Computed values

r²SCAN-D4//ωB97X-D3(BJ) run on ligand-exchange pathway from PtCl2(CO)2 + SiH(CH3)3 to PtHCl(CO)2 + SiCl(CH3)3 in the gas phase (remark: not checked against measurements) finished: reaction enthalpy ΔHr (298 K) = -86.0 kJ mol⁻¹
r2SCAN run on amorphous indium gallium zinc oxide with an atomic ratio of In:Ga:Zn = 4:2:3, Zn atom (bonded to 4 O; 2.98 Å from the defect) at interstitial H (charge -1; as H on metal; nearest metals In at 1.8 Å, Zn at 2.3 Å, In at 2.8 Å, Zn at 3.0 Å and Zn at 3.1 Å) (remark: such values missed their lab check; a learned potential made the glass; usually not the lowest form at this charge) finished: ⁶⁷Zn C_Q = -13.5 MHz, EFG asymmetry parameter η = 0.53
r2SCAN run on amorphous indium gallium zinc oxide with an atomic ratio of In:Ga:Zn = 3:2:1, In atom (bonded to 6 O at 2.12 to 2.27 Å), defect-free quenched configuration #2 (remark: such values missed their lab check, which had only other elements; a learned potential made the glass) finished: C_Q (e²qQ/h) of ¹¹⁵In = 157 MHz, EFG asymmetry parameter η = 0.81
PBEsol on r²SCAN+rVV10 geometries run on Ruddlesden-Popper phase Ba3Hf2O7, unstressed I4/mmm phase, ideal Ruddlesden-Popper setting with a ≤ b (remark: not checked against measurements) finished: average barium Born charge along a = 2.64 e, mean Born effective charge Z*bb of Ba = 2.64 e, ⟨Z*cc⟩ of Ba = 2.90 e, average hafnium Born charge along a = 5.76 e, mean Born effective charge Z*bb of Hf = 5.76 e, ⟨Z*cc⟩ of Hf = 5.38 e
ωB97M-V/SMD//B3LYP-D4 with no outer waters run on the aqueous conversion of [CeCl(OH)(H2O)6]²⁺ (dodecahedral, singlet) to [CeCl(OH)(H2O)7]²⁺ (capped square antiprismatic, singlet), balanced by liquid water (remark: not checked against measurements) finished: ΔG° at 25 °C = 14.3 kJ mol⁻¹
PBEsol ΔSCF on r²SCAN+rVV10 geometries run on a-Al2O3 functionalized with OH at 7.2 groups/nm², C atom (bonded to 2 H, C and N; one of 2 alike) of intact adsorbed trimethyl(pyrrolidino)silane, surface coverage 0.90 nm⁻² (remark: its lab check passed, but had no case like this; one small patch, and a learned potential made the glass; the surface is metastable, as it has a lower form; a bond of the surface opens) finished: C 1s XPS peak position on a binding-energy scale zeroed at the adsorbate-free surface's vacuum level and calibrated with one measured line = 291.06 eV
r2SCAN run on amorphous indium gallium zinc oxide with an atomic ratio of In:Ga:Zn = 1:1:4, O atom (bonded to 1 In and 3 Zn; 3.14 Å from the defect) at an O vacancy holding one H (charge +1; as H on metal; the missing O was bonded to 1 In and 3 Zn; nearest metals Zn at 1.9 Å, Zn at 1.9 Å, Zn at 1.9 Å, In at 2.4 Å and Zn at 3.4 Å) (remark: such values missed their lab check; a learned potential made the glass) finished: ¹⁷O NMR quadrupolar coupling parameter C_Q = 2.13 MHz, EFG asymmetry parameter η = 0.66
PBEsol run on (10-10) surface of AlN with one NH2 group bonded to each outermost aluminum and one hydrogen atom to each outermost nitrogen, band of the scissor of NH2 bonded to Al and Hf (one mode per cell) at the reacting site after the step N-H* + Hf(NMe2)4 → N-Hf(NMe2)3* + HNMe2, lateral cell size 0.9 nm² (remark: not checked against measurements; the product may have lower forms) finished: out-of-plane IR intensity per cell = 0.8 km/mol
r²SCAN+rVV10 run on hydrogenated amorphous silicon, with 10% H (modelled as H12Si108), reaction Si-H + H2O → Si-OH + H2 of one molecule with one Si-H bond, at one 1.5 Å bond picked for a low transition state, with the attacked Si bonded to H at 1.50, Si at 2.30, Si at 2.32 and Si at 2.32 Å, and the leaving H to 1 Si (remark: not checked against measurements; a learned potential made the glass; some cells of the glass have a lower form) finished: pre-reactive complex energy relative to the separated reactants (free molecule and empty glass) = -0.50 eV
HSE06 run on zinc-blende InAs (F-43m), Sn on In's site, charge +1 finished: onsite force constant Φii of the tin atom along any direction = 10.0 eV/Å²
r²SCAN+rVV10 run on bare Mo(110), dicarbonyl(methylcyclopentadienyl)(nitrosyl)molybdenum adsorbed on a full inhibitor layer of acetic acid (bound by AcOH → C2H3O* + O* + ½ H2; 3.9 per nm²), 1.54 nm² cell finished: shortest distance from the molecule's H to an inhibitor's O = 2.39 Å, h(Mo) of the precursor above the uppermost heavy atom of the unperturbed layer = 1.9 Å, Bader charge of the adsorbate = -0.01 e
ωB97M-V//ωB97X-D3(BJ) run on unimolecular decomposition SiCl2(OH)⁻ → Cl + SiCl(OH)⁻ in vacuum (remark: not checked against measurements) finished: dissociation energy D_0 = 4.93 eV
r2SCAN run on Ti-doped monoclinic Hf0.5Zr0.5O2 (P21/c) with 3.12% of cation sites substituted, σ = 0, single SQS configuration, Zr16Hf15TiO64 (remark: not checked against measurements) finished: average high-frequency dielectric constant ε∞ = 4.77
rev-vdW-DF2//r²SCAN+rVV10 run on InCl3 adsorbed on hydroxylated β-Ga2O3(010), with 5.8 terminal OH and 5.8 bridging OH per nm², coverage 0.73 per nm², intact (remark: not checked against measurements; counts from the monomer, though the vapour can be largely dimers) finished: Ead (negative values indicate attraction to the surface) = -2.16 eV
ωB97M-V without VV10//ωB97X-D3(BJ) run on gaseous W(CO)2(N2), name: dicarbonyl(dinitrogen)tungsten finished: μ = 6.37 D
PBEsol ΔSCF on r²SCAN+rVV10 geometries run on bare, distorted (100) surface of cubic TaN, Si atom (bonded to 2 C and 2 N, and to N of the surface) of intact adsorbed SiMe2(NMe2)2, surface coverage 0.65 nm⁻² (remark: its lab check passed, but had no case like this; the thin slab distorts; the surface is metastable, as it has a lower form; partly dissociated, with a bond stretched by over 18%; the slab is probably too thin, so it may be 0.4 eV off) finished: Si 2p3/2 binding energy (referenced to the Fermi level, calibrated to one measured line) = 101.63 eV
HSE06 at r²SCAN's lattice run on 4H-SiC, C self-interstitial, 4H polytype, charge +2, Cs symmetry, local vibrational mode: the 2nd highest of 2, an asymmetric Si-C-Si stretch, in a phonon gap (remark: its lab check passed, but had no case like this) finished: vibrational frequency in the harmonic approximation = 687 cm⁻¹
DD-RSH-CAM run on 2H-MoS2 (P63/mmc), substitutional Au impurity at the Mo site (remark: spin-orbit coupling matters here, and is left out; less sure for a partly filled d or f shell) finished: transition level ε(1-/0) measured from the VBM = 0.69 eV, transition level ε(1-/0) measured down from the CBM = 0.78 eV
PBE0-D3(BJ)/SMD//B3LYP-D4 with no outer waters run on reaction [Sr(H2O)9]²⁺ + Cl⁻ ⇌ [SrCl(H2O)7]⁺ + 2 H2O in aqueous solution (remark: the same calculation in ωB97M-V/SMD missed its lab check; the method's mean absolute error on like measurements is 8.8 log units) finished: log₁₀ K_bind (25 °C) = 5.4
r²SCAN+rVV10 run on adsorbate-free β-Si3N4(0001), etch step CH3F(g) → CH3 (on 1 N) + F (on 1 Si) (CH3F breaking its C-F bond), periodic slab with a lateral area of 1.50 nm² (remark: the surface is metastable, as it has a lower form) finished: zero-point energy correction to the barrier relative to the adsorbed reactant = -0.09 eV, ΔE_ZPE of the transition state vs. separated reactants = -0.02 eV, zero-point energy correction to the adsorption energy prior to reaction = 0.07 eV, zero-point energy correction to the reaction energy relative to the separated reactants = 0.06 eV
r2SCAN run on amorphous indium gallium zinc oxide with an atomic ratio of In:Ga:Zn = 3:1:2, O atom (bonded to 2 In and 1 Zn; 3.77 Å from the defect) at an O vacancy (charge +2; the missing O was bonded to 1 In, 1 Ga and 2 Zn; nearest metals Zn at 2.0 Å, Zn at 2.3 Å, In at 2.6 Å, Ga at 2.6 Å and In at 3.3 Å) (remark: not checked against measurements; a learned potential made the glass; without the cell's charged background, about 0.2 eV higher per unit of positive charge; with the core hole its sign may differ) finished: initial-state chemical shift of the O 1s binding energy from its mean in the defect-free film = -0.12 eV, initial-state oxygen 1s core-electron binding energy minus that of the same atom without the defect = -0.22 eV
a collision-limit estimate on PBE0-D3(BJ) with Lindemann falloff run on gas-phase reaction SiI3OC(CH3)(CHC(CH3)(O)) → SiI2OC(CH3)(CHC(CH3)(O)) + I (remark: not checked against measurements) finished: log10 of the upper-bound rate coefficient in s⁻¹ (300 °C, 100 Pa N2 buffer gas) = 4.0
r²SCAN molecular dynamics run on cubic GaAs (F-43m), lattice As atom given an initial recoil energy, one 24.8 eV recoil event along [-0.08 -1 -0.75] in a 144-atom cell at 0 K, 4-fold coordinated by Ga, launched 33° from the vector to a bonded neighbour, initial line of flight passing 0.6 Å from the As atom 4.0 Å ahead finished: potential energy relative to the perfect crystal at 59.69 fs = 12.45 eV, potential energy relative to the perfect crystal at 89.91 fs = 15.62 eV, potential energy relative to the perfect crystal at 136.77 fs = 18.80 eV, potential energy relative to the perfect crystal at 200.53 fs = 18.87 eV, potential energy relative to the perfect crystal at 301.92 fs = 16.72 eV, potential energy relative to the perfect crystal at 452.62 fs = 16.58 eV
PBEsol run on perovskite BaZrO3, (001) film at +1% biaxial strain, space group Fmmm, pseudocubic axes a ≤ b (remark: not checked against measurements; its symmetry isn't settled) finished: unit-cell edge length a = 4.220 Å, unit cell parameter b = 4.220 Å, unit cell parameter c = 4.152 Å, volume per formula unit = 73.93 Å3, ⟨B–X–B⟩ angle (B = octahedral cation, X = bridging anion) = 173.1 deg
r²SCAN on r²SCAN+rVV10 geometries run on organosilicate glass (SiCOH) with one methyl group to each Si (modelled as Si22C22O33H66), one Ne atom, at one cell's lowest site, centred 2.65 Å from the nearest atom of the undisturbed glass, closest contact Ne to H 2.66 Å (remark: not checked against measurements; the glass is a bond-switching model) finished: E(host + dissolved gas) − E(host) − E(free gas) = -0.06 eV
RPBE//r²SCAN+rVV10 run on H-terminated Si(001)-(2×1) except at the reaction site, reaction Si2H6(g) → SiH3* + SiH3* (dissociative adsorption; SiH3 goes to the Si atom and SiH3 to the Sn atom) at the two atoms of one dimer (bare Si and bare Sn), 2.36 nm² slab cell (remark: not checked against measurements; one fragment hasn't reached its own site; other bonds change too) finished: reaction energy with the separated reactants as the zero of energy, to the product = 0.47 eV
r2SCAN run on amorphous indium gallium zinc oxide with an atomic ratio of In:Ga:Zn = 5:1:3, 8 Ga atoms, defect-free quenched configuration #2 (remark: such values missed their lab check; a learned potential made the glass) finished: mean absolute ⁷¹Ga quadrupolar coupling constant C_Q over all sites = 14.6 MHz
ωB97M-V without VV10//ωB97X-D3(BJ) run on gaseous OsH3, name: osmium trihydride (remark: not checked against measurements) finished: mean electronic polarisability at zero frequency = 6.40 Å3
PBE0-D3(BJ)//ωB97X-D3(BJ) run on gaseous BCl2(StBu), name: (tert-butanethiolato)dichloroborane (remark: not checked against measurements) finished: vertical ionisation energy (VIE) = 9.43 eV, adiabatic IE = 8.97 eV, adiabatic electron affinity (AEA) = 0.36 eV, anion vertical electron detachment energy (VEDE) = 1.45 eV
scalar-relativistic PBE0 run on free pair of neutral rubidium and bismuth atoms, b = 0 trajectory on the lowest electronic state found, as a function of relative translational energy (remark: not checked against measurements) finished: distance of closest approach r0 at E = 300 eV = 0.991 Å, distance of closest approach r0 at E = 1000 eV = 0.733 Å, distance of closest approach r0 at E = 3000 eV = 0.530 Å
r²SCAN + T-matrix and Boltzmann transport run on monoclinic HfO2 (P21/c), S on O's site, threefold O site, neutral, S relaxed off the site, 1e20 defects/cm³ (remark: this method missed its lab check; the host's anharmonic force constants fit less well than usual) finished: mean phonon relaxation rate due to defect scattering at 1.5 THz = 2.2 ns⁻¹, mean phonon relaxation rate due to defect scattering at 2 THz = 9.5 ns⁻¹, mean phonon relaxation rate due to defect scattering at 3 THz = 54 ns⁻¹, mean phonon relaxation rate due to defect scattering at 4 THz = 66 ns⁻¹, mean phonon relaxation rate due to defect scattering at 6 THz = 100 ns⁻¹, mean phonon relaxation rate due to defect scattering at 8 THz = 120 ns⁻¹
r²SCAN+rVV10 run on monoclinic (P21/c) Hf0.5Zr0.5O2 with Si on 6.25% of the cation sites, clamped to the polar phase's (001) plane at -2% biaxial strain, in its own lowest orientation, one quasi-random Hf15Zr15Si2O64 cell (remark: not checked against measurements; the monoclinic phase is strongly distorted) finished: mean strain-clamped static permittivity, electronic plus ionic = 19.4, static permittivity normal to the film at fixed strain, with its long axis along the film's normal and its twofold axis in the film's plane = 17.3, average high-frequency dielectric constant ε∞ = 4.64, minimum principal value of the static relative permittivity tensor at fixed strain = 16.4, intermediate principal static dielectric constant (strain-clamped) = 18.5, largest eigenvalue of the static dielectric tensor at fixed strain = 23.5